DFT results

At the LAK level, LuZn$_{3}$ [Pnma, no. 62] (structure optimized with r2SCAN, axes chosen so that c > a > b) shows a ρλ along the a axis at constant λ of 14.8 ×10⁻¹⁶ Ω m², a ρ₀λ product along b (constant mean free path approximation) of 12.9 ×10⁻¹⁶ Ω m², a (ρ₀λ)_c, constant mean free path of 25.0 ×10⁻¹⁶ Ω m² and a resistivity-mean free path product ρλ in the constant-λ approximation (from the orientationally averaged conductivity) of 16.2 ×10⁻¹⁶ Ω m².